Computed values

- a free-standing (101) film of 6 cation layers cut from anatase (I41/amd) TiO2, 2×1 cell, bare, doped with 1 N for O and 1 F for O per 39 Å² cell, dopants in the second cation layer: one-shot HSE06 on r2SCAN+rVV10 orbitals and geometries (remark: not checked against measurements; one-shot gaps come out too wide in this compound; the k-mesh can miss a band edge) EA (surface nearest the dopants) 4.06 eV, electron affinity Eea of the film face away from the dopants 4.26 eV, calculated energy band gap (counting any surface states) 3.52 eV
- unsupported 8-cation-layer (011) slab cleaved from ferroelectric o-Hf0.5Zr0.5O2 (Pca21), polar axis c, Hf and Zr in alternate planes, with 3 H2O taken up on each face and 1 × (H⁺ taken off on the positive face and H⁺ added on the negative face) per 37 Å² cell: r2SCAN+rVV10 (remark: not checked against measurements; some molecules are loosely bound and turn easily; sensitive to the arrangement of H; the k-mesh can miss a band edge) electron affinity (EA) based on the bulk conduction band edge, on the face with positive polarisation charge 1.47 eV, electron affinity of the P− face measured from the bulk EC 2.12 eV
- free-standing GeO2(100) (α-PbO2-type parent phase, Pbcn, No. 60, thickness of 6 cation layers), indexed on a 4.3 × 5.3 × 4.8 Å cell, with 3 H2O taken up on each face per 25 Å² cell: r2SCAN+rVV10 (remark: not checked against measurements; some molecules are loosely bound and turn easily; sensitive to the arrangement of H; the k-mesh can miss a band edge) electron affinity Eea of the termination with the higher vacuum energy, using the bulk conduction band edge 4.58 eV, E_vac − E_CBM(bulk) at the face with the lower vacuum level 4.49 eV
- unsupported 6-cation-layer (010) slab cleaved from ferroelectric o-HfO2 (Pca21), polar axis c, with 2 × (O replaced by NH) on each face per 26 Å² cell: r2SCAN+rVV10 (remark: not checked against measurements; sensitive to the arrangement of H; the k-mesh can miss a band edge) electron affinity from the bulk CBM, averaged over both surfaces 1.23 eV
- a free-standing (11-20) film of 7 cation layers cut from hexagonal (P-3m1) La2O3, indexed on a 3.9 × 3.9 × 6.1 Å cell, bare: HSE06 on r2SCAN+rVV10 geometries (remark: not checked against measurements; the k-mesh can miss a band edge) electron affinity from the bulk CBM, averaged over both surfaces -0.41 eV
- substrate-free SnO2 film (tetragonal rutile, P42/mnm) with (110) orientation and 4 layers of cations, 2×1 cell, with 1 × (O replaced by 2 Cl) on each face per 43 Å² cell: one-shot HSE06 on r2SCAN+rVV10 orbitals and geometries (remark: not checked against measurements; the k-mesh can miss a band edge) electron affinity from the bulk CBM, averaged over both surfaces 6.67 eV
- unsupported 8-cation-layer (011) slab cleaved from ferroelectric o-ZrO2 (Pca21), polar axis c, at -3% biaxial strain, bare: HSE06 on r2SCAN+rVV10 geometries (remark: not checked against measurements; it may have no barrier to the lower form; only metastable; the k-mesh can miss a band edge) electron affinity (EA) based on the bulk conduction band edge, on the face with positive polarisation charge 1.50 eV, electron affinity of the P− face measured from the bulk EC 3.00 eV